Computed values

HSE06 predicts that Sr₂ScO₃Cl (space group C2/m) has a calculated band gap of 5.38 eV.

r2SCAN gives KFe₂Sb₂ (space group Cmmm) a calculated band gap of 0.00 eV.

r2SCAN gives Cs₆BaCl₈ (space group Fm3̄m) a calculated band gap of 5.59 eV.

Experimentally, Bi2Te3 (R-3m) has a band gap of 0.14 eV (298 K, indirect). optB86b-vdW predicts that rhombohedral bismuth(III) telluride has a calculated band gap of 0.31 eV.

r2SCAN gives BaIn₂Pb₂Sb₂ (space group R3̄m) a calculated band gap of 0.00 eV.

r²SCAN+U gives InAl₂TiO₆ (space group P6₃/m) a calculated band gap of 3.30 eV.

r²SCAN+U+rVV10 predicts that YVI₅ (space group C2/m) has a calculated band gap of 2.21 eV.

r²SCAN+U predicts that Cu3AlO6 (space group Pmma) has a calculated band gap of 0.00 eV.